DFT results

DD-PBE0 gives interstitial H in amorphous In-Sn oxide (In:Sn = 5:1) (155-atom sample no. 2) (remark: a learned potential made the glass; not checked against measurements; corrected for the glass's own relaxation) a +1/-1 charge-state transition level measured downward from the CBM (each charge at its preferred site, non-hydride configurations excluded at -1) of -1.11 eV and an E_CBM − ε(+1/-1), each charge state in its own ground-state site of -0.78 eV.
HSE06 predicts that substitutional N on the O site in amorphous Ga-Zn-O (Ga:Zn = 5:1) (avg. of 4 sites, 2 Ga + 1 Zn around the substituted O position) (remark: a learned potential made the glass; not checked against measurements, and a related check on crystals missed; the RPA puts such levels lower in energy) has a transition level (+/-) below Ec of 1.59 eV.
HISS predicts that the F_O defect in a-In-Ga-Zn-O with a cation ratio of In:Ga:Zn = 1:2:1 (O site originally coordinated by Ga (1.84 Å), Zn (1.92 Å) and In (2.10 Å)) (remark: a learned potential made the glass; not checked against measurements; one site in one model; one of its charges may have a lower form; includes a lasting rearrangement of the glass) has a transition level (+/-) below Ec of -0.44 eV.
HISS predicts that interstitial O in amorphous In-Ga-Zn oxide (In:Ga:Zn = 3:1:2) (at a site where it rests at charge 0 as a peroxide ion, with O bonded to Zn at 1.93 Å, In at 2.44 Å, and O bonded to In at 2.27 Å, In at 2.31 Å, In at 2.32 Å) (remark: a learned potential made the glass; not checked against measurements, and a related check on crystals missed; one site in one model; includes a lasting rearrangement of the glass) has a transition level (0/2-) below Ec of 1.49 eV and a transition level (0/2-) above Ev of 1.69 eV.